Calculations on rhombohedral potassium copper bromide (K4CuBr5) (R3m) with HSE12 yield a calculated smallest direct gap of 3.530 eV.
Calculations on monoclinic C5H4N2O2 (P21/m) (at 2 gigapascals) with r2SCAN+rVV10 yield a calculated smallest direct gap of 2.989 eV.
With r2SCAN, we obtain for tetragonal PbTaNO2 (P4mm) (at the lattice parameters of CaTaNO2) a calculated smallest direct gap of 2.283 eV.
Calculations on YAlTa2O8 (I-4) with mBJ yield a calculated smallest direct gap of 4.730 eV.
Calculations on cubic ordered ZnS0.25Te0.75 (P-43m) with PBEsol yield a calculated smallest direct gap of 1.018 eV.
With HSE06+D3(BJ), we obtain for C2As2F12N2Te4 (P21/c) (at 4 GPa) a calculated smallest direct gap of 1.924 eV.
With vdW-DF-cx, we obtain for PbZn2O3 (Immm) a calculated smallest direct gap of 1.896 eV.
With PBEsol, we obtain for Y3ScO6 (R-3) (at 16 GPa) a calculated smallest direct gap of 4.965 eV.
Calculations on tetragonal MgAg2SiSe4 (I-42m) with LDA yield a calculated smallest direct gap of 0.677 eV.
Calculations on trigonal GeSb4Se7 (P-3m1) ([1-100] axis strained uniaxially by +0.5%) with HSE06 yield a calculated smallest direct gap of 0.363 eV.
Calculations on Pb5SnTe6 (C2/m) with HSE06 yield a calculated smallest direct gap of 0.910 eV.
Calculations on trigonal RbCaSbBr6 (P312) with PBEsol0 yield a calculated smallest direct gap of 4.552 eV.
With HSE06+D3, we obtain for C22I14 (C2/m) a calculated smallest direct gap of 2.139 eV.
Calculations on orthorhombic silicon disulfide ([001] axis strained uniaxially by +1%) with LC-ωPBE yield a calculated smallest direct gap of 9.847 eV.
Calculations on tetragonal potassium sodium vanadium selenide (KNa2VSe4) (I-42m) with N12-SX yield a calculated smallest direct gap of 1.953 eV.
Calculations on monoclinic gallium aluminum selenide (GaAl2Se3) (C2/m) with HSE06+D3 yield a calculated smallest direct gap of 2.683 eV.